Calculated properties

When an O atom (neighbours Zn at 1.89 Å (which has 3 O), In at 2.11 Å (5 O), In at 2.17 Å (5 O); 2.7 Å from the defect) at an O vacancy (charge 0; the missing O was bonded to 2 Ga and 1 Zn; nearest metals Ga at 1.4 Å, Ga at 1.6 Å, Zn at 2.2 Å, Ga at 3.3 Å and In at 3.3 Å) in amorphous InGaZnO4 of low density (5.24 g/cm³) is calculated with LAK on r2SCAN geometries (remark: such values missed their lab check; a learned potential made the glass), the ¹⁷O QCC (C_Q) is 4.82 MHz and the asymmetry parameter of the nuclear quadrupole interaction is 0.22.